DFT results

DFT-HSE06 predicts that monoclinic Sr2ScNbO6 in C2/m, #12 has a density of 5.198 g/cm³, a mean distance to the nearest neighbour of 2.100 Å, a lattice constant a of 9.843 Å, a lattice constant b of 5.695 Å, a lattice constant c of 5.721 Å and a β of the conventional cell of 125.4 °.
DFT-r2SCAN gives rhombohedral GaInS2 in R-3m, #166 a density of 4.931 g/cm³, a mean distance to the nearest neighbour of 2.649 Å, a lattice constant a of 3.605 Å, a lattice constant c of 22.32 Å and a mean distance from the Ga site to its 6 nearest neighbours of 2.480 Å.
DFT-r2SCAN gives tetragonal CsAuBr2I in I4/mmm, #139 a density of 5.380 g/cm³, a mean distance to the nearest neighbour of 2.822 Å, a lattice constant a of 7.951 Å, a lattice constant c of 12.04 Å and a mean distance from the Au site to its 6 nearest neighbours of 2.878 Å. When it is measured, a = 7.849, c = 11.407 Å (tetragonal distorted perovskite, powder X-ray diffraction).
DFT-r2SCAN gives tetragonal Ba4Sb2S in I4/mmm, #139 a density of 4.454 g/cm³, a mean distance to the nearest neighbour of 3.159 Å, a lattice constant a of 5.810 Å, a lattice constant c of 18.23 Å and a mean distance from the Ba site to its 2 nearest neighbours of 3.127 Å.
DFT-PBEsol predicts that trigonal Au2Cu7Sn3 in P3m1, #156 has a density of 10.41 g/cm³, a mean distance to the nearest neighbour of 2.536 Å, a lattice constant a of 4.170 Å, a lattice constant c of 12.66 Å and a mean distance from the Au site to its 14 nearest neighbours of 3.039 Å.
DFT-r2SCAN gives L12 Ni3Sn in Pm-3m, #221 (+1% biaxial strain in the (001) plane) a density of 9.643 g/cm³, a mean distance to the nearest neighbour of 2.609 Å, a shortest distance from Ni to its first shell of neighbours of 2.609 Å, a longest distance from Ni to its first shell of neighbours of 2.636 Å and a strain normal to the (001) plane of -1.079 %.
DFT-r2SCAN gives MnRh2SeO8 in P2/m a density of 6.414 g/cm³, a mean distance to the nearest neighbour of 1.911 Å, a lattice constant a of 4.410 Å, a lattice constant b of 6.020 Å, a lattice constant c of 4.561 Å and a β of the conventional cell of 90.28 °.
DFT-PBEsol predicts that monoclinic PbZnSeTe in Cc, #9 has a density of 7.009 g/cm³, a mean distance to the nearest neighbour of 2.597 Å, a lattice constant a of 8.737 Å, a lattice constant b of 10.89 Å, a lattice constant c of 6.434 Å and a β of the conventional cell of 132.2 °.
DFT-r2SCAN gives tetragonal Au4Cu4Ge in I4/mmm, #139 a density of 13.73 g/cm³, a mean distance to the nearest neighbour of 2.633 Å, a lattice constant a of 8.436 Å, a lattice constant c of 3.787 Å and a mean distance from the Cu site to its 12 nearest neighbours of 2.731 Å.
DFT-PBEsol predicts that rhombohedral Ni4Sn in R-3m, #166 has a density of 9.030 g/cm³, a mean distance to the nearest neighbour of 2.469 Å, a lattice constant a of 2.796 Å, a lattice constant c of 28.81 Å and a mean distance from the Ni site to its first shell of neighbours of 2.586 Å.
DFT-r2SCAN gives NiMoO3 in R-3 a density of 6.619 g/cm³, a mean distance to the nearest neighbour of 1.962 Å, a lattice constant a of 4.865 Å, a lattice constant c of 14.88 Å and a mean distance from the Mo site to its 6 nearest neighbours of 2.036 Å.
DFT-r2SCAN predicts that tetragonal LaCuZnGe2 in I-4m2, #119 has a density of 7.293 g/cm³, a mean distance to the nearest neighbour of 2.662 Å, a lattice constant a of 4.263 Å, a lattice constant c of 10.35 Å and a mean distance from the La site to its 16 nearest neighbours of 3.310 Å.
DFT-r2SCAN predicts that monoclinic Co2Pt2PdMn2Ni in C2/m, #12 has a density of 11.98 g/cm³, a mean distance to the nearest neighbour of 2.652 Å, a lattice constant a of 7.730 Å, a lattice constant b of 7.262 Å, a lattice constant c of 5.459 Å and a β of the conventional cell of 134.9 °.
DFT-r2SCAN predicts that Co4Ga3Pb in R-3m has a density of 10.19 g/cm³, a mean distance to the nearest neighbour of 2.458 Å, a lattice constant a of 3.987 Å and a mean distance from the Pb site to its 8 nearest neighbours of 2.794 Å.
DFT-r2SCAN gives La2SbTe in Imma a density of 6.301 g/cm³, a mean distance to the nearest neighbour of 3.242 Å, a lattice constant a of 9.227 Å, a lattice constant b of 13.05 Å, a lattice constant c of 9.228 Å and a mean distance from the Te site to its 6 nearest neighbours of 3.283 Å.
DFT-r2SCAN predicts that trigonal BaTiSe3 in P3m1, #156 has a density of 5.145 g/cm³, a mean distance to the nearest neighbour of 2.725 Å, a lattice constant a of 4.579 Å, a lattice constant c of 7.504 Å and a mean distance from the Se site to its first shell of neighbours of 2.948 Å.
DFT-PBEsol predicts that tetragonal Mn3Fe3Co2Pd2 in P4mm, #99 has a density of 9.112 g/cm³, a mean distance to the nearest neighbour of 2.465 Å, a lattice constant a of 2.799 Å, a lattice constant c of 15.43 Å and a mean distance from the Pd site to its 12 nearest neighbours of 2.693 Å.
DFT-r2SCAN predicts that tetragonal LiReO4 in I4_1cd, #110 has a density of 4.852 g/cm³, a mean distance to the nearest neighbour of 1.759 Å, a lattice constant a of 13.67 Å, a lattice constant c of 7.536 Å and a mean distance from the Li site to its 4 nearest neighbours of 1.951 Å. Experimentally, LiReO4 (P-1) has a density of 4.81 g/cm³.
DFT-PBEsol gives hexagonal LaTiO3 in P6_3/mmc, #194 a density of 5.586 g/cm³, a mean distance to the nearest neighbour of 2.045 Å, a lattice constant a of 3.723 Å, a lattice constant c of 11.63 Å and a mean distance from the La site to its 6 nearest neighbours of 2.373 Å.
DFT-r2SCAN predicts that orthorhombic LaNiO3 in Imma, #74 has a density of 7.333 g/cm³, a mean distance to the nearest neighbour of 2.026 Å, a lattice constant a of 5.379 Å, a lattice constant b of 7.578 Å, a lattice constant c of 5.458 Å and a shortest distance from Ni to another atom of 1.917 Å. In the lab, LaNiO3 (rhombohedral, R-3c) shows a density of 7.219 g/cm³.
DFT-r2SCAN predicts that tetragonal Ni8Zn in I4/mmm, #139 has a density of 9.198 g/cm³, a mean distance to the nearest neighbour of 2.448 Å, a lattice constant a of 7.431 Å, a lattice constant c of 3.498 Å and a mean distance from the Zn site to its 12 nearest neighbours of 2.493 Å.
DFT-r2SCAN predicts that trigonal PtCu2 in P-3m1, #164 has a density of 13.67 g/cm³, a mean distance to the nearest neighbour of 2.553 Å, a lattice constant a of 2.676 Å, a lattice constant c of 6.311 Å and a mean distance from the Pt site to its 12 nearest neighbours of 2.672 Å.
DFT-PBEsol predicts that tetragonal CrRhPd6 in P4/mmm, #123 (remark: not the ground state; doubtful) has a density of 11.56 g/cm³, a mean distance to the nearest neighbour of 2.709 Å, a lattice constant a of 5.435 Å, a lattice constant c of 3.858 Å and a mean distance from the Rh site to its 12 nearest neighbours of 2.727 Å.
r2SCAN+rVV10 predicts that trigonal Mo2Se in P-3m1, #164 has a density of 9.104 g/cm³, a mean distance to the nearest neighbour of 2.563 Å, a lattice constant a of 3.094 Å, a lattice constant c of 17.88 Å and a mean distance from the Mo site to its first shell of neighbours of 2.645 Å.